Computed values

Crystal  Space group  System  Functional  Remark  Smallest-magnitude principal value of the ²⁷Al hyperfine tensor [MHz]  Intermediate-magnitude principal value of the ²⁷Al hyperfine tensor [MHz]  Largest-magnitude principal value of the ²⁷Al hyperfine tensor [MHz]
wurtzite AlN  P63mc  Cr on Al's site, charge -2, spin 5/2, about C3v symmetry, nucleus: Al with 4 N at 1.82 to 1.92 Å, 3.0 Å from the atom with the most spin, mean of 3 alike  HSE  the isotropic part lacks core polarization  0.89  1.46  2.80